Calculated properties

With DFT-r2SCAN, we obtain for SbGaN2 in R-3m, rhombohedral a frequency of the lowest Γ-point optical mode (negative values denote imaginary frequencies) of -245.6 cm⁻¹.

Calculations on PtCuAl3 in I4mm, tetragonal with DFT-r2SCAN yield a crystal density of 7.893 g/cm³, an average nearest-neighbor distance ⟨dNN⟩ of 2.599 Å, an a-axis lattice constant of 3.261 Å, a cell length c of 13.43 Å and a ⟨dNN⟩ (Pt site, 14-fold coordination) of 2.851 Å.

With PET-OMat-S (machine-learned potential), we obtain for Ga4Al4P5As3 in P3m1 a frequency of the lowest Γ-point optical mode (negative values denote imaginary frequencies) of 36.69 cm⁻¹.

With r2SCAN+D3(BJ), we obtain for V3Te2Se4 in Cm, monoclinic (+1% axial strain in the [010] direction) a volume per atom of 21.3 A^3/atom.

With DFT-HSE06, we obtain for Pd4Ag3Al in I4/mmm, tetragonal (remark: without LO-TO splitting) a highest optical phonon frequency at Γ of 233 cm⁻¹.

Calculations on C2Cl3N in P2_1/c, monoclinic (at 1.5 GPa) with r2SCAN+D3(BJ) yield a crystal density of 2.147 g/cm³, an average nearest-neighbor distance ⟨dNN⟩ of 1.513 Å and a d_avg (Cl site to first-shell neighbours) of 1.774 Å.

Calculations on ZrPd in P4/nmm, tetragonal with DFT-PBEsol (remark: doubtful: differences from other cells or methods may come from unequal k-meshes, smearings or other settings) yield an elastic tensor component C44 of 65.51 GPa.

With DFT-HSE06, we obtain for Rb2MnCl6 in Fm-3m (spins up-up-down-down) a total magnetic moment per atom of 0.00 μB/atom.

With DFT-r2SCAN, we obtain for Mg5Pd4Pt in P4/mmm, tetragonal (strained +1.12% in shear between [100] and [001]) (remark: doubtful) a mean density of states in a window of roughly ±0.2 eV centred on EF of 0.253 states/eV per atom.

Calculations on LaTeSe2O in P4/nmm with DFT-HSE06 (remark: doubtful: it includes the strain energy of another functional's geometry) yield an E_form of -1.66 eV atom⁻¹.

Calculations on InGa3As2Sb2 in Pmm2, orthorhombic with DFT-PBEsol yield an E_form of -0.16 eV atom⁻¹.

With mBJ, we obtain for Sc4SiGeO10 in I-4m2, tetragonal a calculated min. direct gap of 4.303 eV.